* isolated Al adatom on Ru(0001) under 1.5% biaxial tensile strain: r2SCAN+rVV10 adatom–Ru bond length (shortest) at the most stable site 2.46 Å, zad − z_top(clean) at the lowest-energy site 1.80 Å, Bader partial charge at the energetically preferred site 1.17 e, adatom spin moment magnitude (Hirshfeld) at the preferred adsorption site 0.00 μB, energy of the hcp hollow relative to the fcc hollow -0.168 eV